First-principles data

crystal & space group & case & functional & remark & result \\
\hline
Mo(NH$_{2}$)F* → Mo(NH)F* + H* on the Mo/N-terminated β-Mo$_{2}$N(001) surface & - & - & rev-vdW-DF2 & this method missed its lab check; the program warned about an electronic state & activation barrier from the adsorbed reactant 1.07 eV \\
am-InGaZnO$_{4}$ & - & In atom (with a share of the trapped electrons; neighbours O at 2.15, 2.20, 2.35 and 2.37 Å; nearest metal Zn at 2.88 Å; 1.84 Å from the defect) at an O vacancy (charge 0; the missing O was bonded to 2 In and 1 Zn; nearest metals Zn at 1.7 Å, In at 1.8 Å, In at 2.2 Å, Zn at 2.7 Å and Zn at 3.1 Å) & r2SCAN ΔSCF & not checked against measurements; a learned potential made the glass & core-level In 3d binding-energy shift (relative to its element's mean in the defect-free film) -0.22 eV \\
bare (111) face of Pt & - & one impact of a neutral 6.8 eV Xe atom, incident at 45° from the normal, on a line that passes 1.69 Å from Pt at the top and 0.41 Å from Pt at the top, slab at 0 K, depths below the host's highest atom, negative above it & r2SCAN molecular dynamics & one trajectory, not a mean & kinetic energy of the slab (at 109.1 fs) 0.60 eV; kinetic energy of the slab (at 135.6 fs) 1.15 eV; kinetic energy of the slab (at 187.1 fs) 0.88 eV; kinetic energy of the slab (at 236.4 fs) 0.75 eV; kinetic energy of the slab (at 285.7 fs) 0.95 eV; kinetic energy of the slab (at 335.2 fs) 1.06 eV \\
HfZrO4 & Pc & F on O's site next to F on O's site, polar orthorhombic phase, Hf and Zr in alternate (001) planes, charge -2, on the O site with 2 Zr at 2.04 to 2.16 Å and 1 Hf at 2.13 Å and the O site with 2 Zr at 2.03 to 2.16 Å and 1 Hf at 2.13 Å, atom: F with 1 Hf at 2.10 Å, 2 Zr at 2.12 to 2.31 Å, 4 O at 2.45 to 2.72 Å and 1 F at 2.53 Å, part of the defect & r²SCAN & - & Bader charge of F (ground state) -0.81 e \\
amorphous SiO$_{2}$ film surface with an areal OH density of 4.1/nm² & - & MoO2Cl2 adsorbed on a full inhibitor layer of bis(dimethylamino)dimethylsilane (bound by SiMe2(NMe2)2 + H* → SiC4H12N* + C2H7N; 2.1 per nm²), less one molecule per cell,, 1.45 nm² cell, gas at 10 Pa & transition-state theory on optB88-vdW//r2SCAN+rVV10 & not checked against measurements; a better pose may have been missed; one patch of a glass that a learned potential made; the reference layer relaxed to a lower form; the slab has a lower form; with estimated vibrations & log10 of the equilibrium fractional coverage by the intact molecule, ignoring reactions (400 °C) -8.5 \\
In-Ga-Zn oxide (amorphous, 10:1:1 metal atomic ratio) & - & O atom (neighbours Ga at 1.86 Å (which has 4 O), In at 2.06 Å (5 O), In at 2.17 Å (3 O); 3.22 Å from the defect) at an O vacancy (charge 0; the missing O was bonded to 3 In; nearest metals In at 1.4 Å, In at 2.1 Å, In at 2.2 Å, In at 3.2 Å and In at 3.6 Å) & LAK on r2SCAN geometries & such values missed their lab check; a learned potential made the glass & quadrupole coupling C_Q of ¹⁷O 5.63 MHz; field-gradient asymmetry η 0.38 \\
interstitial O at the (8 $\bar{9}$ 1 12)/(3 2 $\bar{5}$ $\bar{1}$8) asymmetric grain boundary (64°) of hcp Ru & - & site ranked 3 of 159 from the most stable by a learned potential, 0.8 solute atoms per nm² & r²SCAN & - & shortest O-Ru distance 1.96 Å; Bader charge of the O solute -0.99 e; Voronoi volume of the O solute 12.1 Å³ \\
isolated Ag adatom at a close-packed step edge of Mo(110) & - & - & transition-state theory on PBEsol with r2SCAN+rVV10's prefactor & the same calculation in r2SCAN+rVV10 missed its lab check on barriers & rate per path of hopping on the terrace (25 °C) 6e+08 s⁻¹; rate per path of hopping on the terrace (100 °C) 2.5e+09 s⁻¹; rate per path of hopping on the terrace (250 °C) 1.2e+10 s⁻¹; rate per path of hopping on the terrace (400 °C) 2.9e+10 s⁻¹ \\
Ta (tantalum) & Im$\bar{3}$m, no. 229 & in tension along [211], other stresses relaxed & RPBE & - & true tensile stress (at 1% tensile strain) 1.67 GPa; true tensile stress (at 2.5% tensile strain) 4.18 GPa; true tensile stress (at 5% tensile strain) 8.03 GPa; true tensile stress (at 7.5% tensile strain) 10.8 GPa; true tensile stress (at 10% tensile strain) 12.0 GPa; true tensile stress (at 12.5% tensile strain) 13.0 GPa \\
silicon (100)-(2×1) surface, dimer dangling bonds each saturated by one H & - & reaction Si-H* + SiMe3(NC4H8) → Si-SiMe3* + pyrrolidine (ligand exchange on a hydrogen-ended surface), 1.18 nm² cell & RPBE//r2SCAN+rVV10 & not checked against measurements & activation barrier (from the adsorbed state) 1.50 eV; transition-state energy (relative to the separated reactants) 1.87 eV; reverse barrier (from the adsorbed products) 1.19 eV; overall barrier (largest rise from any state to a later one, desorption included) 1.87 eV \\
amorphous Ga-Zn mixed oxide with a molar Ga-to-Zn ratio of 5:1 & - & O atom (bonded to 3 Ga; to 4 Ga without the defect; 3.98 Å from the defect) at interstitial H (charge -1; as a hydroxyl; nearest metals Ga at 2.3 Å, Ga at 2.4 Å, Ga at 2.4 Å, Ga at 2.9 Å and Ga at 3.0 Å) & HSE06 on r2SCAN geometries & such values missed their lab check; a learned potential made the glass; metals trap two of the electrons, and in HSE06 such forms are almost never as stable as charge +1 & quadrupole coupling C_Q of ¹⁷O 6.14 MHz \\
m-hafnia & - & H interstitial defect ($\mathrm{H_{i}}$), in its lowest form at each charge & HSE & not checked against measurements & transition level above valence band (+1/-1) 4.05 eV; pressure coefficient of the transition level's height above the valence band (+1/-1) 7 meV/GPa; pressure coefficient of the transition level's depth below the conduction band (+1/-1) -7 meV/GPa \\
a 3-layer stack of BN in Ab Ca Ab stacking & - & sites lettered from the bottom, anions in capitals & DFT-LDA & not checked against measurements & valence band maximum relative to the vacuum above -6.031 eV; conduction band minimum relative to the vacuum above -1.754 eV \\
Co(0001), with a full layer of H in fcc hollows & - & band of the in-plane vibration of H bonded to three Co (mixed with the up-and-down vibration of H bonded to three Co; the highest in wavenumber of 4 such; 6 modes per cell), 0.8 nm² cell & r2SCAN+rVV10 & - & share of the named motion in the band 54 % \\
Σ21 (541)[-111] symmetric tilt grain boundary in fcc Ir & - & - & r2SCAN + Landauer transport & this method missed its lab check; may not be converged & specific resistance 0.442 fΩ m²; mean electron reflection probability 47.1 %; Landauer conductance per area 1.066 ×10¹⁵ S/m² \\
SiC (silicon carbide) & F$\bar{4}$3m, no. 216 & perfect 0° (screw) dislocation, Burgers vector 1/2⟨110⟩, line along ⟨110⟩, core structure: glide set, reconstructed with a double period, dipole array with cores 15 Å apart & r²SCAN & not checked against measurements & smallest bond angle (at the core) 89 degrees; largest bond angle (at the core) 128 degrees; lowest change in an atom's Voronoi volume from the bulk (at the core) -5.7 %; highest change in an atom's Voronoi volume from the bulk (at the core) 18.1 % \\